DFT results

Q: What does LDA give for MnPd6Au2 (C2/m)?
A: The electronic DOS in a window of about ±0.2 eV centered on the Fermi energy is 0.910 states/eV per atom, the spin polarization near E_F is 5.26 % and the largest single-site spin moment (m_max) is 3.814 Bohr magnetons.

Task: estimate the r2SCAN+rVV10 result for HfZrSnTe6 (P3m1) (+0.8% biaxial strain in the (11-20) plane).
Answer: electronic DOS in a window of about ±0.2 eV centered on the Fermi energy 0.207 states/eV per atom, total energy per atom referenced to zero strain 0.608 meV atom⁻¹ and half-trace of the in-plane stress tensor (compression negative) 0.435 GPa

Q: What does r²SCAN give for HgBe2SeTe2 (C222)?
A: The electronic DOS in a window of about ±0.2 eV centered on the Fermi energy is 0.018 states/eV per atom.

Q: What does MGGAC give for orthorhombic NiPdSn8 (C222) (remark: doubtful)?
A: The electronic DOS in a window of about ±0.2 eV centered on the Fermi energy is 0.360 states/eV per atom.

Q: What does mBEEF give for rhombohedral Ti2Cr2C3 (R3m)?
A: The electronic DOS in a window of about ±0.2 eV centered on the Fermi energy is 0.644 states/eV per atom, the spin polarization near E_F is 15.31 % and the largest single-site spin moment (m_max) is 1.865 Bohr magnetons.

Task: estimate the r²SCAN result for orthorhombic KLaAs (Imm2) (at 6 GPa).
Answer: electronic DOS in a window of about ±0.2 eV centered on the Fermi energy 0.483 states/eV per atom

Q: What does HSE06 give for tetragonal Mo4IrRhNi2 (P4/mmm)?
A: The electronic DOS in a window of about ±0.2 eV centered on the Fermi energy is 0.493 states/eV per atom, the Voigt–Reuss–Hill shear modulus is 129.9 GPa, the aggregate Young's modulus Y (VRH) is 339.9 GPa, the elastic tensor component C11 is 388.4 GPa, the elastic tensor component C12 is 286.1 GPa and the elastic tensor component C13 is 214.2 GPa.

Task: estimate the PBEsol result for orthorhombic TaGeW2Si2 (Amm2).
Answer: electronic DOS in a window of about ±0.2 eV centered on the Fermi energy 0.577 states/eV per atom